1. cubic spinel Ge3N4, O_N, substituted fraction x = 1/16: TPSS (remark: doubtful: it includes the strain energy of another functional's geometry) substitution energy -1.42 eV